Calculated properties

ordered Mo<sub>0.5</sub>W<sub>1.5</sub>S<sub>3</sub> in Pm, no. 6 / DFT-r2SCAN / mean distance from Mo to its 8 nearest neighbours 2.585 Å / mean distance from W to its 8 nearest neighbours 2.553 Å
Fe6Cr2MoMn3 in Immm / DFT-PBEsol / mean distance from Mo to its 8 nearest neighbours 2.484 Å
Al1 Mo5 in C2/m, no. 12 / DFT-r2SCAN / mean distance from Mo to its 8 nearest neighbours 2.711 Å
V6Cr4MoIn in Immm / DFT-r2SCAN / mean distance from Mo to its 8 nearest neighbours 2.602 Å